compound  symmetry  functional  result
hafnium bismuth phosphide (Hf2BiP)  R3m, no. 160  r2SCAN  interband ε2 (3 eV) 14; interband ε2 (5 eV) 12
La2PtGa7 intermetallic  P-4m2, no. 115  r2SCAN  interband ε2 (3 eV) 15; interband ε2 (5 eV) 8.5
CaMgAgAu intermetallic  F-43m, no. 216  r2SCAN  interband ε2 (0.5 eV) 62; interband ε2 (0.75 eV) 63; interband ε2 (1 eV) 36; interband ε2 (1.25 eV) 22; interband ε2 (1.5 eV) 11; interband ε2 (2 eV) 4.7
YRhZn  P-62m  r2SCAN  interband ε2 (3 eV) 13; interband ε2 (5 eV) 7.2
Y2RuZn4 intermetallic  P4/nmm, no. 129  r2SCAN  interband ε2 (3 eV) 17; interband ε2 (5 eV) 5.4
calcium palladium phosphide (CaPd10P3)  Fm-3m, no. 225  r2SCAN  interband ε2 (0.5 eV) 104; interband ε2 (0.75 eV) 44; interband ε2 (1 eV) 34; interband ε2 (1.25 eV) 31; interband ε2 (1.5 eV) 28; interband ε2 (2 eV) 17
Ca2MgAu3Al4 intermetallic  P-4m2, no. 115  r2SCAN  interband ε2 (3 eV) 9.9; interband ε2 (5 eV) 4.8
Sc2Ir5SiB2  P4/mbm, no. 127  r2SCAN  interband ε2 (3 eV) 17; interband ε2 (5 eV) 13
Sr2IrGa6 intermetallic  P-3m1, no. 164  r2SCAN  interband ε2 (0.5 eV) 71; interband ε2 (0.75 eV) 53; interband ε2 (1 eV) 49; interband ε2 (1.25 eV) 49; interband ε2 (1.5 eV) 38; interband ε2 (2 eV) 19
hafnium niobium silicide (HfNb2Si2)  P4/mbm, no. 127  r2SCAN  interband ε2 (3 eV) 18; interband ε2 (5 eV) 13
Sc4NiCu2Al intermetallic  R-3m, no. 166  r2SCAN  interband ε2 (3 eV) 11; interband ε2 (5 eV) 8.6
ZrPd6Sn intermetallic  P4/mmm, no. 123  r2SCAN  interband ε2 (3 eV) 14; interband ε2 (5 eV) 7.3
Ti2RhIr5 intermetallic  Pbam, no. 55  r2SCAN  interband ε2 (0.5 eV) 48; interband ε2 (0.75 eV) 28; interband ε2 (1 eV) 38; interband ε2 (1.25 eV) 42; interband ε2 (1.5 eV) 23; interband ε2 (2 eV) 39
Sr2GaSn intermetallic  P21/m, no. 11  r2SCAN  interband ε2 (3 eV) 12; interband ε2 (5 eV) 5.4
LaPd2Pt3 intermetallic  P6/mmm, no. 191  r2SCAN  interband ε2 (0.5 eV) 57; interband ε2 (0.75 eV) 25; interband ε2 (1 eV) 37; interband ε2 (1.25 eV) 33; interband ε2 (1.5 eV) 33; interband ε2 (2 eV) 25
NaTl-type LiZn  -  r2SCAN  interband ε2 (3 eV) 1.1; interband ε2 (5 eV) 4.3